1. amorphous InGaZnO4 (cooled at 270 K/ps), O vacancy holding one H (charge 0; as H on metal; the missing O was bonded to 1 In, 1 Ga and 1 Zn; nearest metals Zn at 1.4 Å, Ga at 2.0 Å, In at 3.0 Å, In at 3.2 Å and Ga at 3.3 Å): HSE06 (remark: not checked against measurements; a learned potential made the glass; it may ionize in a larger cell) ΔE vs. the mean of the q+1 and q−1 charge states (state q never stable if ΔE > 0) 1.76 eV
2. low-cristobalite SiO₂(101) carrying 4.9 surface-bound Cl per nm², reaction Cl* + SiMe3(NMe2) → NMe2* + SiMe3Cl (SiMe3(NMe2) = (dimethylamino)trimethylsilane), in-plane cell area 1.63 nm², pressure of the gas 10 Pa: transition-state theory on ωB97M-V//r²SCAN+rVV10 (remark: r2SCAN+rVV10 missed its lab check on sticking probabilities) log10 of the site-normalised net rate (s⁻¹) at 150 °C, parallel reactions not considered -18.3, log10 of the site-normalised net rate (s⁻¹) at 250 °C, parallel reactions not considered -15.4, log10 of the site-normalised net rate (s⁻¹) at 350 °C, parallel reactions not considered -13.5, log10 of the site-normalised net rate (s⁻¹) at 450 °C, parallel reactions not considered -12.0